[MACE-MPA-0 (machine-learned potential)] Ta3CrTe3Se5, freestanding sheet: energy of mixing from Ta3CrSe8 and Ta3CrTe8 as such sheets = 4.550 meV/atom